First-principles data

r²SCAN gives Hf$_{2}$Rh$_{3}$ [C2/m, no. 12] a partial DOS of Hf 5d states at E$_{F}$ per eV and Hf atom of 0.30 and a partial DOS of Rh 4d states at E$_{F}$ per eV and Rh atom of 0.28.

r²SCAN gives TiNi$_{9}$In$_{2}$ [P4/mmm, no. 123] a partial DOS of Ti 3d states at E$_{F}$ per eV and Ti atom of 0.26, a partial DOS of Ni 3d states at E$_{F}$ per eV and Ni atom of 0.93, a partial DOS of In 5s states at E$_{F}$ per eV and In atom of 0.067 and a partial DOS of In 5p states at E$_{F}$ per eV and In atom of 0.12.

r²SCAN predicts that Ca$_{2}$Ir$_{4}$GeAs$_{3}$ [P$\bar{4}$m2, no. 115] has a partial DOS of Ca 3d states at E$_{F}$ per eV and Ca atom of 0.23, a partial DOS of Ir 5d states at E$_{F}$ per eV and Ir atom of 0.32, a partial DOS of Ge 4s states at E$_{F}$ per eV and Ge atom of 0.031, a partial DOS of Ge 4p states at E$_{F}$ per eV and Ge atom of 0.33, a partial DOS of As 4s states at E$_{F}$ per eV and As atom of 0.025 and a partial DOS of As 4p states at E$_{F}$ per eV and As atom of 0.21.

r²SCAN gives Nb$_{2}$CoB$_{2}$ [Immm, no. 71] a partial DOS of Nb 4d states at E$_{F}$ per eV and Nb atom of 0.49, a partial DOS of Co 3d states at E$_{F}$ per eV and Co atom of 0.90 and a partial DOS of B 2p states at E$_{F}$ per eV and B atom of 0.11.

r²SCAN predicts that ZrPd$_{7}$Ge$_{2}$ [I4/mmm, no. 139] has a partial DOS of Zr 4d states at E$_{F}$ per eV and Zr atom of 0.27, a partial DOS of Pd 4d states at E$_{F}$ per eV and Pd atom of 0.12, a partial DOS of Ge 4s states at E$_{F}$ per eV and Ge atom of 0.048 and a partial DOS of Ge 4p states at E$_{F}$ per eV and Ge atom of 0.30.

r²SCAN predicts that Sc$_{4}$CTe$_{2}$Se [P2/m, no. 10] has a partial DOS of Sc 3d states at E$_{F}$ per eV and Sc atom of 0.67, a partial DOS of C 2p states at E$_{F}$ per eV and C atom of 0.048, a partial DOS of Te 5s states at E$_{F}$ per eV and Te atom of 0.003, a partial DOS of Te 5p states at E$_{F}$ per eV and Te atom of 0.084 and a partial DOS of Se 4p states at E$_{F}$ per eV and Se atom of 0.040.

r²SCAN gives La$_{3}$Rh$_{2}$Pd$_{2}$Sn$_{4}$ [Immm, no. 71] a partial DOS of La 5d states at E$_{F}$ per eV and La atom of 0.73, a partial DOS of La 4f states at E$_{F}$ per eV and La atom of 0.068, a partial DOS of Rh 4d states at E$_{F}$ per eV and Rh atom of 0.40, a partial DOS of Pd 4d states at E$_{F}$ per eV and Pd atom of 0.17, a partial DOS of Sn 5s states at E$_{F}$ per eV and Sn atom of 0.016 and a partial DOS of Sn 5p states at E$_{F}$ per eV and Sn atom of 0.37.

r²SCAN predicts that La$_{2}$Pd$_{4}$Ga$_{3}$ [Cmce, no. 64] has a partial DOS of La 5d states at E$_{F}$ per eV and La atom of 0.87, a partial DOS of La 4f states at E$_{F}$ per eV and La atom of 0.099, a partial DOS of Pd 4d states at E$_{F}$ per eV and Pd atom of 0.32, a partial DOS of Ga 4s states at E$_{F}$ per eV and Ga atom of 0.076 and a partial DOS of Ga 4p states at E$_{F}$ per eV and Ga atom of 0.61.

r²SCAN gives Ti$_{2}$Nb$_{3}$Sn$_{2}$ [C2/m, no. 12] a partial DOS of Ti 3d states at E$_{F}$ per eV and Ti atom of 1.18, a partial DOS of Nb 4d states at E$_{F}$ per eV and Nb atom of 0.74, a partial DOS of Sn 5s states at E$_{F}$ per eV and Sn atom of 0.020 and a partial DOS of Sn 5p states at E$_{F}$ per eV and Sn atom of 0.16.

r²SCAN predicts that LaAg$_{2}$Sn$_{2}$ [C2/m, no. 12] has a partial DOS of La 5d states at E$_{F}$ per eV and La atom of 0.46, a partial DOS of La 4f states at E$_{F}$ per eV and La atom of 0.089, a partial DOS of Ag 4d states at E$_{F}$ per eV and Ag atom of 0.045, a partial DOS of Sn 5s states at E$_{F}$ per eV and Sn atom of 0.030 and a partial DOS of Sn 5p states at E$_{F}$ per eV and Sn atom of 0.32.

r²SCAN predicts that La$_{4}$In$_{5}$ [P6$_{3}$/mcm, no. 193] has a partial DOS of La 5d states at E$_{F}$ per eV and La atom of 0.97, a partial DOS of La 4f states at E$_{F}$ per eV and La atom of 0.11, a partial DOS of In 5s states at E$_{F}$ per eV and In atom of 0.054 and a partial DOS of In 5p states at E$_{F}$ per eV and In atom of 0.44.

r²SCAN predicts that ScTi$_{5}$N$_{4}$ [C2/m, no. 12] has a partial DOS of Sc 3d states at E$_{F}$ per eV and Sc atom of 0.18, a partial DOS of Ti 3d states at E$_{F}$ per eV and Ti atom of 0.69 and a partial DOS of N 2p states at E$_{F}$ per eV and N atom of 0.055.

r²SCAN gives LaNiCu$_{11}$ [C2/m, no. 12] a partial DOS of La 5d states at E$_{F}$ per eV and La atom of 0.70, a partial DOS of La 4f states at E$_{F}$ per eV and La atom of 0.074, a partial DOS of Ni 3d states at E$_{F}$ per eV and Ni atom of 0.60 and a partial DOS of Cu 3d states at E$_{F}$ per eV and Cu atom of 0.092.

r²SCAN gives CeFe4B4 [P4_2/n] a partial DOS of Ce 5d states at E$_{F}$ per eV and Ce atom of 0.41, a partial DOS of Ce 4f states at E$_{F}$ per eV and Ce atom of 2.25, a partial DOS of Fe 3d states at E$_{F}$ per eV and Fe atom of 1.15 and a partial DOS of B 2p states at E$_{F}$ per eV and B atom of 0.097.

r²SCAN gives Hf$_{2}$Co$_{3}$Ru [P6$_{3}$/mmc, no. 194] a partial DOS of Hf 5d states at E$_{F}$ per eV and Hf atom of 0.47, a partial DOS of Co 3d states at E$_{F}$ per eV and Co atom of 0.77 and a partial DOS of Ru 4d states at E$_{F}$ per eV and Ru atom of 0.54.

r²SCAN predicts that WFePt$_{4}$ [P4/mmm, no. 123] has a partial DOS of W 5d states at E$_{F}$ per eV and W atom of 0.75, a partial DOS of Fe 3d states at E$_{F}$ per eV and Fe atom of 0.78 and a partial DOS of Pt 5d states at E$_{F}$ per eV and Pt atom of 0.36.

r²SCAN predicts that Pd5Al [P-62m] has a partial DOS of Pd 4d states at E$_{F}$ per eV and Pd atom of 0.69 and a partial DOS of Al 3p states at E$_{F}$ per eV and Al atom of 0.20.

r²SCAN predicts that Hf$_{3}$NbZn$_{2}$ [P4/mmm, no. 123] has a partial DOS of Hf 5d states at E$_{F}$ per eV and Hf atom of 0.96, a partial DOS of Nb 4d states at E$_{F}$ per eV and Nb atom of 1.53 and a partial DOS of Zn 3d states at E$_{F}$ per eV and Zn atom of 0.017.

r²SCAN gives Li$_{2}$AgSn$_{2}$ [I4$_{1}$/amd, no. 141] a partial DOS of Ag 4d states at E$_{F}$ per eV and Ag atom of 0.050, a partial DOS of Sn 5s states at E$_{F}$ per eV and Sn atom of 0.034 and a partial DOS of Sn 5p states at E$_{F}$ per eV and Sn atom of 0.42.

r²SCAN predicts that La$_{2}$Mg$_{6}$Sn$_{3}$ [P$\bar{6}$2m, no. 189] has a partial DOS of La 5d states at E$_{F}$ per eV and La atom of 0.34, a partial DOS of La 4f states at E$_{F}$ per eV and La atom of 0.044, a partial DOS of Sn 5s states at E$_{F}$ per eV and Sn atom of 0.010 and a partial DOS of Sn 5p states at E$_{F}$ per eV and Sn atom of 0.099.

r²SCAN predicts that Ni$_{3}$Pt$_{2}$Ga$_{8}$ [Cmmm, no. 65] has a partial DOS of Ni 3d states at E$_{F}$ per eV and Ni atom of 0.50, a partial DOS of Pt 5d states at E$_{F}$ per eV and Pt atom of 0.21, a partial DOS of Ga 4s states at E$_{F}$ per eV and Ga atom of 0.060 and a partial DOS of Ga 4p states at E$_{F}$ per eV and Ga atom of 0.26.

r²SCAN gives HfPdIn$_{5}$ [P4/mmm, no. 123] a partial DOS of Hf 5d states at E$_{F}$ per eV and Hf atom of 0.71, a partial DOS of Pd 4d states at E$_{F}$ per eV and Pd atom of 0.16, a partial DOS of In 5s states at E$_{F}$ per eV and In atom of 0.086 and a partial DOS of In 5p states at E$_{F}$ per eV and In atom of 0.19.

r²SCAN gives Cr2B [I4/mcm] a partial DOS of Cr 3d states at E$_{F}$ per eV and Cr atom of 0.98 and a partial DOS of B 2p states at E$_{F}$ per eV and B atom of 0.064.

r²SCAN+rVV10 predicts that Ba$_{2}$BiAs [Cmcm, no. 63] has a partial DOS of Ba 5d states at E$_{F}$ per eV and Ba atom of 0.079, a partial DOS of Bi 6s states at E$_{F}$ per eV and Bi atom of 0.006, a partial DOS of Bi 6p states at E$_{F}$ per eV and Bi atom of 0.24, a partial DOS of As 4s states at E$_{F}$ per eV and As atom of 0.011 and a partial DOS of As 4p states at E$_{F}$ per eV and As atom of 0.073.